- Tl2BeSiTe4 (I-42m): HSE06 computed E_gap 0.75 eV
- cubic niobium-tin: anisotropic Eliashberg theory in PBEsol critical temperature within the anisotropic Migdal–Eliashberg formalism 32.1 K [lab value: superconducting temperature 18.05 K (A15)]
- Ta4FeSi (P4/mcc, #124): r2SCAN heat of formation -0.31 eV atom⁻¹